Calculated properties

When the (10-10) facet of BiMn [P63/mmc, hexagonal] (7.5 Å thick film) is calculated with WC, the surface energy γ is 0.88 J m-2.
When a nanosheet of 1T-TiSe2 (1 monolayer) is calculated with r²SCAN+D3(BJ)-ATM, the workfunction is 5.43 eV.
We ran DFT (PBE) on the (110) facet of B2 AlCo [Pm-3m, cubic] (10.1 Å thick film) and found that its DOS near E_F (about ±0.2 eV) is 0.608 states/eV per atom.
When MgY2GeSb [Pmc21] is calculated with PW91 (remark: doubtful: it includes the strain energy of another functional's geometry), the enthalpy of formation is -0.77 eV atom⁻¹.
When the (110) facet of Al3PN2 [Cmc21, orthorhombic] (15.1 Å thick film) is calculated with PBE+D3(BJ), the EA is 3.46 eV.
We ran DFT (PBE) on Al9Sr5 [R-3m, rhombohedral] and found that its DOS near E_F (about ±0.4 eV) is 0.457 states/eV per atom.
When TaWSi4 [P-1] is calculated with AM05, the DOS near E_F (about ±0.4 eV) is 0.241 states/eV per atom.
When the (0001) facet of hexagonal close-packed Tl (5.6 Å thick film) is calculated with DFT (PBEsol) (remark: doubtful: it includes the strain energy of another functional's geometry), the surface energy γ is 0.47 J m-2. When Tl (phase not stated) is measured, the mean surface energy is 0.56 J/m² (553 K).
When SnMgO3 [C2/m, monoclinic] is calculated with DFT (PBE), the static dielectric constant ε_0 is 12.9. In experiments on SnMgO3 (phase not stated), the static permittivity is 33 (ceramic, 293 K, at 1 MHz).
When the (100) facet of α-AlRbF4 [P4/mbm, tetragonal] (5.2 Å thick film) is calculated with DFT (PBE), the ionization energy is 7.42 eV.
We ran PBE+D3(BJ) on a nanosheet of beta-InSe (1 monolayer) and found that its energy of cleavage is 0.29 J m-2.
When Ni2PdPtSi3Ge [Pm, monoclinic] is calculated with DFT (PBEsol), the volume per atom is 13.6 Å^3/atom.
We ran DFT (PBE) on the (11-20) facet of SnHgNP [P3m1, trigonal] (7.9 Å thick film) and found that its calculated E_gap is 0.64 eV.
When a sheet of 1T-SnSe2 [P-3m1] (3 layers) is calculated with HSE06@PBE, the ionization energy is 6.34 eV.
We ran DFT (PBE) on the (100) facet of NiPtGe2 [Pmn21, orthorhombic] (5.5 Å thick film) and found that its surface energy γ is 1.21 J m-2.
We ran SevenNet-0+D3(BJ) (machine-learned potential) on the (100) surface of Sc3InN4 [I4/mmm] (9.0 Å film) and found that its surface energy γ is 1.51 J m-2.